DFT results

Q: What does r²SCAN give for ZnWN2 (P6_3/mmc)?
A: The average volume per atom is 9.9 Å³/atom.

Q: What does r²SCAN give for Ta6Pd16Si7 (Fm-3m)?
A: The calculated band-gap energy is 0.00 eV.

Q: What does r²SCAN give for Li6InN3 (Pnma)?
A: The theoretical density is 3.42 g/cm^3, the formation energy ΔE_cp relative to the most competing phases is 6 meV per atom and the cohesive energy is 3.06 eV atom⁻¹.

Task: estimate the r²SCAN result for RuZnSn (Cmcm).
Answer: formation enthalpy -0.02 eV atom⁻¹

Task: estimate the r2SCAN+rVV10 result for ZnPd(BO3)2 (P2_1/c).
Answer: shear modulus G 88 GPa and Young's modulus E 228 GPa

Q: What does r2SCAN0 give for Ba16CuHf3O24 (P-1) (remark: the magnetic order is undecided)?
A: The magnetic moment is 0.02 μB/atom.

Q: What does r²SCAN give for lithium zirconate (Li2ZrO3) (Cmmm)?
A: The bulk modulus K is 130 GPa.

Q: What does HSE06, as a correction to r2SCAN+rVV10 give for the (100) facet of CsZnAlTe3 (P222_1)?
A: The IP (HSE06) is 4.76 eV and the depth of the HSE06 conduction band edge below the vacuum level at the most stable surface is 2.54 eV.

Q: What does r2SCAN+rVV10 give for ThSi2 (P6/mmm)?
A: The shear modulus G is 53 GPa and the Young's modulus E is 139 GPa.

Q: What does r2SCAN+rVV10 give for In2GaAl9Sb12 (Pm)?
A: The theoretical density is 4.63 g/cm^3, the formation energy ΔE_cp relative to the most competing phases is 6 meV per atom and the cohesive energy is 3.37 eV atom⁻¹.

Q: What does r2SCAN+rVV10 give for the (100) facet of CdSb2 (I4_122)?
A: The surface formation energy is 0.54 J m⁻².

Task: estimate the r2SCAN+rVV10 result for the (110) facet of CaPbS2 (P4/mmm).
Answer: ionization potential (IP) 4.17 eV

Task: estimate the r²SCAN result for the (001) surface of W5Ni2Rh3Ir6 (Pm) (no spin).
Answer: surface formation energy 2.60 J m⁻²

Task: estimate the r²SCAN result for HgPt4Te3 (Cm).
Answer: bulk modulus K 53 GPa

Task: estimate the r²SCAN result for the (100) surface of Ho3Pt2 (P4/mbm).
Answer: workfunction 3.16 eV

Task: estimate the r²SCAN result for Ca2(O2)(OH)2 (R-3m).
Answer: magnetic moment 0.00 μB/atom